At the MACE-MPA-0 (machine-learned potential) level, ScAlSe2Te (Imm2) shows an E_mix (ref. Sc2Se2Te and Al2Se2Te, both Immm) of 25.33 meV per atom.